First-principles data

Crystal & Functional & Remark & Result \\
\hline
amorphous Ge–Sb–S (49 at.% Ge, 15 at.% Sb and 36 at.% S) & r2SCAN+rVV10 & a learned potential made the glass & mass density (ρ) 4.38 g/cm3 \\
non-crystalline In₀.₄₄Zn₀.₃₉Sn₀.₁₇Ox & r2SCAN+rVV10 & a learned potential made the glass & mass density (ρ) 6.416 g/cm3; Young modulus 107.719 GPa; mean cationic coordination number ⟨CN⟩ 5.122; average distance between bonded atoms 2.089 Å; energy of formation -1.705 eV atom⁻¹ \\
amorphous Ta$_{0.67}$Ge$_{0.33}$O$_x$ & r2SCAN+rVV10 & a learned potential made the glass & mass density (ρ) 6.38 g/cm3 \\
amorphous W–Nb–B (50 at.% W, 12 at.% Nb and 38 at.% B) & DFT-r2SCAN & a learned potential made the glass & mass density (ρ) 14.1 g/cm3 \\